Simulation summary

Within r2SCAN, hexagonal TiVC2 (P6_3/mmc, #194) is found to have a V quadrupolar coupling constant CQ (absolute value) of 3.10 MHz, a maximum vanadium nuclear quadrupole resonance (NQR) frequency of 0.665 MHz, an EFG tensor eigenvalue Vzz for C of 0.95 ×10²¹ V/m² and an EFG asymmetry parameter η at the C site of 0.00. tetragonal ordered Mg0.5Hg0.25Zn0.25Se (I-42m, #121) was studied in r2SCAN+rVV10, where its Zn quadrupolar coupling constant CQ (absolute value) equals 1.86 MHz, its maximum zinc nuclear quadrupole resonance (NQR) frequency equals 0.557 MHz, its EFG tensor eigenvalue Vzz for Se equals 12.0 ×10²¹ V/m² and its EFG asymmetry parameter η at the Se site equals 0.78. Within r2SCAN+rVV10, orthorhombic Ba2ScAs2 (Ibam, #72) is found to have a Sc quadrupolar coupling constant CQ (absolute value) of 18.1 MHz, a maximum scandium nuclear quadrupole resonance (NQR) frequency of 3.83 MHz, an EFG tensor eigenvalue Vzz for As of 5.49 ×10²¹ V/m², an EFG asymmetry parameter η at the As site of 0.55, an As quadrupolar coupling constant CQ (absolute value) of 41.3 MHz and a maximum arsenic nuclear quadrupole resonance (NQR) frequency of 21.6 MHz. hexagonal Hf2MoB6 (P6/mmm, #191) was studied in r2SCAN, where its Mo quadrupolar coupling constant CQ (absolute value) equals 0.901 MHz, its maximum molybdenum nuclear quadrupole resonance (NQR) frequency equals 0.270 MHz, its EFG tensor eigenvalue Vzz for B equals -0.39 ×10²¹ V/m², its EFG asymmetry parameter η at the B site equals 0.22, its B quadrupolar coupling constant CQ (absolute value) equals 0.380 MHz and its maximum boron nuclear quadrupole resonance (NQR) frequency equals 0.192 MHz. triclinic In2CrF6 (P-1, #2) was studied in r2SCAN+U, where its Cr quadrupolar coupling constant CQ (absolute value) equals 20.5 MHz and its maximum chromium nuclear quadrupole resonance (NQR) frequency equals 10.2 MHz. Within r2SCAN, hexagonal ordered Hf0.5Zr0.5Ni2Al (P-6m2, #187) is found to have a Zr quadrupolar coupling constant CQ (absolute value) of 29.1 MHz, a maximum zirconium nuclear quadrupole resonance (NQR) frequency of 8.72 MHz, an EFG tensor eigenvalue Vzz for Al of 3.91 ×10²¹ V/m², an EFG asymmetry parameter η at the Al site of 0.00, an Al quadrupolar coupling constant CQ (absolute value) of 13.9 MHz and a maximum aluminum nuclear quadrupole resonance (NQR) frequency of 4.16 MHz. Within r2SCAN, monoclinic Cs2K2IrO6 (C2/m, #12) is found to have a K quadrupolar coupling constant CQ (absolute value) of 4.15 MHz and a maximum potassium nuclear quadrupole resonance (NQR) frequency of 2.09 MHz. tetragonal BaFeCoAs2 (I-4m2, #119) was studied in r2SCAN, where its As quadrupolar coupling constant CQ (absolute value) equals 13.0 MHz and its maximum arsenic nuclear quadrupole resonance (NQR) frequency equals 7.34 MHz.